First-principles data

Zn7MgSe8 [F-43m, no. 216], barium on the magnesium site, alloy with ordered site occupancies
functional: DD-RSH-CAM
zero-phonon transition energy for electron capture by the q = +1 defect: 2.67 eV
reorganisation energy λ for electron capture by a centre of charge +1: 0.40 eV
avg. phonon energy (e⁻ capture at q = +1): 17 meV
configuration-coordinate crossing-point barrier for electron capture by the +1 charge state: 3.19 eV
PL peak position for radiative electron capture by the +1 charge state: 2.27 eV
luminescence band width at 300 K for capture of an electron by the defect with charge +1: 0.35 eV

reaction Si2H6* → 2 SiH3* on Ru/Si-terminated CsCl-type RuSi(110) precovered with 14.4 Si per nm², 0.97 nm² surface supercell
functional: rev-vdW-DF2
remark: the surface itself rearranges
d_TS(Si–Si) of the breaking bond: 2.62 Å
imaginary frequency of the transition state (magnitude, rigid slab): 211 1/cm
Bader charge on the adsorbate in the transition state (net): -0.15 e
zero-point energy correction to the forward activation energy: -0.04 eV

α-alumina, calcium on the aluminum site paired with chlorine on the oxygen site, charge +1, spin 1/2, about C1 symmetry, nucleus: Al with 6 O at 1.80 to 2.04 Å, 2.01 Å from the atom with the most spin
functional: PBEsol on HSE06 geometries
remark: the isotropic part lacks core polarization
²⁷Al Fermi contact coupling A_iso: -11.6 MHz
²⁷Al anisotropic hyperfine constant b (A∥ = a + 2b): 0.66 MHz

hydroxylated wurtzite ZnO (10-10) with terminal OH, bridging OH and H2O densities of 3.0, 3.0 and 3.0 nm⁻² respectively, reaction O-H* + AlCl3 → O-AlCl2* + HCl (first ligand exchange), surface cell area 1.34 nm²
functional: HSE06-D3(BJ)//r2SCAN+rVV10
remark: not checked against measurements
overall reaction energy at the best site found, separated reactants to separated products: -1.95 eV

perovskite SrTiO3 with 6 Nd for Sr and 6 Al for Ti in 8 formula units, one quasi-random cell, stress-free, space group Amm2, pseudocubic axes a ≤ b ≤ c
functional: PBEsol
remark: not checked against measurements
cell length a: 3.770 Å
lattice constant b: 3.791 Å
unit-cell dimension c: 3.791 Å
volume per f.u.: 54.18 Å3
mean bridging-anion bond angle between neighbouring octahedra: 163.8 degrees
max. cell-angle deviation from 90°: 0.5 degrees

anatase TiO2 with 3 Ta for Ti and 1 Li for Ti in 16 formula units, lowest arrangement found, stress-free, space group Pmm2, the ideal anatase cell's axes a ≤ b
functional: PBEsol
remark: not checked against measurements
cell length a: 3.792 Å
lattice constant b: 3.820 Å
unit-cell dimension c: 9.613 Å
volume per f.u.: 34.81 Å3

rock-salt PbSe [Fm-3m], Cu on Pb's site
functional: HSE06 + a hydrogenic model with r2SCAN's band mass
remark: spin-orbit coupling matters here, and is left out; less sure for a partly filled d or f shell; this method missed its lab check
trap level E_t − E_v (0/−1): 0.00 eV
trap depth E_c − E_t (0/−1): 0.72 eV

Ru(0001), with a quarter layer of O in hcp hollows (2×2), band of the C-C stretch of CH bonded to two C and Ru (mixed with the bend of CH bonded to two C and two Ru; bend of CH bonded to two C and Ru; the 2nd highest in wavenumber of 3 such; one mode per cell) at the reacting site after the step RuCp2 → C10H9Ru* + H* (RuCp2 dissociates at a C-H bond of a ring), 1.0 nm² cell
functional: r2SCAN+rVV10
remark: the product may have lower forms
average length of the bonds undergoing the stretching vibration: 1.431 Å
Cartesian force constant of the bonded pair projected onto the bond axis: 26.9 eV/Å²
contrib. of named motion to band: 55 %